Calculated properties

Task: estimate the optB88-vdW result for a neutral aluminum monovacancy (V_Al) (next to 1 As and 3 Bi) in Al3 As3 Bi1 Ga1 [R3m] (32-atom cell) (remark: doubtful: the moment doesn't fit the electron count, so bands are partly filled on this k-mesh).
Answer: M_tot per cell 0.578 μB and largest local spin magnetic moment μ_spin 0.104 μB